Simulation summary

GGA-PBE gives Ge substituting for Si (next to 1 Nb, 5 Si, 1 Ta and 3 Ti) in TaNbTiSi6 in P2 (1 in 24) an average DOS within approximately ±0.4 eV of the Fermi level of 0.288 states/eV per atom.
rev-vdW-DF2 gives a neutral nitrogen-site vacancy (site 2 of 3) in N₅Nb₄Ta in No. 187 (periodic cell with 40 atoms) an average DOS within approximately ±0.4 eV of the Fermi level of 0.246 states/eV per atom.
SCAN gives a substitutional hafnium impurity at the yttrium site in C14 Os₂Y in No. 194 (dopant: Hf, 25%) an average DOS within approximately ±0.4 eV of the Fermi level of 0.829 states/eV per atom.
LDA gives CrMoN₂ in No. 156 (remark: doubtful) an average DOS within approximately ±0.4 eV of the Fermi level of 0.585 states/eV per atom.